Simulation summary

TiZrHfGeO₈ (space group P2)
functional: PBE
remark: doubtful: it includes the strain energy of another functional's geometry
enthalpy of mixing ΔH_mix from the P2 end members HfZrTi₂O₈ and HfZrGe₂O₈: -4.113 meV per atom